DFT results

Ag3 Ga1 Pd4 in I4/mmm, (100)-oriented surface, 4.2-Å-thick slab by MACE-MPA-0 (machine-learned potential) → specific surface energy 1.0 J m⁻²
double perovskite Ca₂OsInO₆, substitutional Ga on the In site, 1 out of 4 by HISS (remark: not the ground state) → calculated max. energy gap near EF 3.023 eV, calculated energy separation between the highest filled and lowest empty states 3.023 eV, net magnetic moment of the simulation cell (spin only) 12 μB, largest local spin magnetic moment μ_spin 1.763 μB
Ca4 Co1 Mn1 O12 Ta2 in P1̄ by GGA-PBEsol → net magnetization 0.2 μB/atom
As5 Ca8 Se1 in I4̄, neutral As self-interstitial, cell size N_atoms = 28 by r²SCAN → density of electronic states g(E) within roughly 0.4 eV on either side of the Fermi level 0.222 states/eV per atom
Cd3 Hg2 S2 Te3 in R3m by GGA-PBEsol → formation energy -0.3 eV atom⁻¹
Ca2 Cu1 Pt3 in R3̄m, substitutional Mn on the Cu site, 1 out of 4 by HISS → density of electronic states g(E) within roughly 0.4 eV on either side of the Fermi level 0.347 states/eV per atom, spin polarization near the Fermi level 1.16 %, net magnetic moment of the simulation cell (spin only) 4.693 μB, largest local spin magnetic moment μ_spin 4.415 μB
Hf5RuZn4 in P4/mmm, Y substituting for Hf (site 3 of 3), 20% Y by GGA-PBEsol → calculated energy separation between the highest filled and lowest empty states 0.000 eV
Ba1 Ni1 Si2 in P2₁/m by r²SCAN (remark: doubtful: this method may have relaxed the cell to another structure than the given one) → volume 20 Å^3/atom
Pt3Ga in I4/mcm, (101) surface, 11.2 Å film by r2SCAN+SOC → work function φ 5.2 eV
Ce1 In2 La2 in Immm by GGA-PBEsol (remark: doubtful: the cell and its end members may not have kept one structure) → energy relative to the composition-weighted average of La₃In₂ and Ce₃In₂ in their Immm forms 45.43 meV/atom
NbCrNi14 in P4/mmm, neutral Ni vacancy (site 2 of 5), 32-atom cell, from the pure elements by SevenNet-l3i5 (machine-learned potential) → formation enthalpy 1.1 eV
As2 Bi1 Sb1 in R3m, substitutional Mg on the Sb site, 1 out of 7 by r2SCAN+D3(BJ) → substitutional energy -0.8 eV
CaIrZn2 in Cmcm by GGA-PBEsol → calculated electronic band gap 0.0 eV
La2Pd5Zn2 in P4/mmm, neutral La vacancy (16-fold site), 36-atom cell by r2SCAN+SOC → density of electronic states g(E) within roughly 0.4 eV on either side of the Fermi level 0.355 states/eV per atom
HfTiIr4Ga2 in Cmmm by WC (remark: doubtful: it includes the strain energy of another functional's geometry) → energy relative to the composition-weighted average of TiIr₂Ga and HfIr₂Ga in their I4/mmm forms 8.586 meV/atom
triclinic CuWO₄, (110)-oriented surface, 10.3-Å-thick slab by HSE06 (remark: not the ground state) → largest local spin magnetic moment μ_spin 0.789 μB
V3Al in Pm-3n by GGA-PBEsol → density of electronic states g(E) within roughly 0.4 eV on either side of the Fermi level 1.483 states/eV per atom
Ir1 Ni1 V6 in Pm3̄, substitutional Fe on the Ir site, 1 out of 4 by r²SCAN → substitutional energy 1.8 eV
ScHf2Zr4 in R-3m, (11-20) surface, 6.4 Å film by r²SCAN → work function φ 3.2 eV
HfTe in P-6m2 by PET-OMat-S (machine-learned potential) → volume 24 Å^3/atom
S1 Se1 W1 in Pm by HISS → average electron effective mass 0.48 m₀
ordered MoGe₀.₅Si₁.₅ in P4mm, (110)-oriented surface, 9.1-Å-thick slab by HSE06 → density of electronic states g(E) within roughly 0.2 eV on either side of the Fermi level 0.220 states/eV per atom
Ag1 Ca1 In1 Y1 in F4̄3m, neutral Ag-on-Ca antisite defect, cell size N_atoms = 32 by HSE06 → density of electronic states g(E) within roughly 0.4 eV on either side of the Fermi level 0.413 states/eV per atom
RhAu8 in I4/mmm by r²SCAN → density of electronic states g(E) within roughly 0.4 eV on either side of the Fermi level 0.540 states/eV per atom